{"formula": "Cd2AsCl", "sg": "No. 156", "case": "+2% biaxial strain in the (0001) plane, other dimensions held", "xc": "PBE", "mean nearest-neighbour distance [Å]": 2.672, "minimum first-shell distance around Cd [Å]": 2.580}
{"formula": "ZrV2N3", "sg": "No. 139", "case": "on the lattice of ZrTi2N3", "xc": "PBEsol", "mean nearest-neighbour distance [Å]": 2.026, "average V-site bond length (6 nearest neighbors) [Å]": 2.170}
{"formula": "AuAlO3", "sg": "No. 15", "case": "on the lattice of AuGaO3", "xc": "PBE", "mean nearest-neighbour distance [Å]": 1.972, "average Al-site bond length (4 nearest neighbors) [Å]": 1.934}
{"formula": "LaAsTe", "sg": "Pnma", "case": "+3.6% biaxial strain in the (001) plane, other dimensions held", "xc": "r²SCAN", "mean nearest-neighbour distance [Å]": 3.060, "minimum first-shell distance around La [Å]": 3.175, "d_max from La to its first coordination shell [Å]": 3.412}
{"formula": "molybdenum diselenide", "case": "2D sheet", "xc": "PBE", "mean nearest-neighbour distance [Å]": 2.543, "thickness excluding van der Waals radii [Å]": 3.342, "a-axis lattice constant [Å]": 3.321, "average Mo-site bond length (6 nearest neighbors) [Å]": 2.543}
{"formula": "WMoO6", "sg": "Amm2", "case": "+3.6% shear strain between [100] and [010]", "xc": "PBEsol", "remark": "doubtful", "mean nearest-neighbour distance [Å]": 1.796, "minimum first-shell distance around W [Å]": 1.793, "d_max from W to its first coordination shell [Å]": 2.101}
{"formula": "LaTaN2F2", "sg": "No. 36", "case": "+2.25% shear strain between [001] and [010]", "xc": "PBE", "mean nearest-neighbour distance [Å]": 2.094, "minimum first-shell distance around La [Å]": 2.507, "d_max from La to its first coordination shell [Å]": 2.698}
{"formula": "CoN2", "sg": "P-3m1", "case": "on the lattice of CoO2", "xc": "rev-vdW-DF2", "mean nearest-neighbour distance [Å]": 1.891, "average N-site bond length (3 nearest neighbors) [Å]": 1.891}
{"formula": "ZrTi2Nb2N5", "sg": "R3m", "case": "+4.5% shear strain between [0001] and [1-100]", "xc": "PBE", "mean nearest-neighbour distance [Å]": 2.135, "minimum first-shell distance around Ti [Å]": 2.098, "d_max from Ti to its first coordination shell [Å]": 2.189}
{"formula": "Pb2ZrGeN4", "sg": "Cm", "case": "-3% biaxial strain in the (100) plane, other dimensions held", "xc": "PBEsol", "mean nearest-neighbour distance [Å]": 1.982, "minimum first-shell distance around N [Å]": 1.818, "d_max from N to its first coordination shell [Å]": 2.281}
{"formula": "strontium titanate", "sg": "No. 221", "case": "on the lattice of SrZrO3", "xc": "PBEsol", "mean nearest-neighbour distance [Å]": 2.235, "average Ti-site bond length (6 nearest neighbors) [Å]": 2.064}
{"formula": "W2ZrS6", "sg": "No. 156", "case": "-1.5% biaxial strain in the (0001) plane, other dimensions held", "xc": "PBE+D3(BJ)", "mean nearest-neighbour distance [Å]": 2.445, "minimum first-shell distance around W [Å]": 2.418, "d_max from W to its first coordination shell [Å]": 2.421}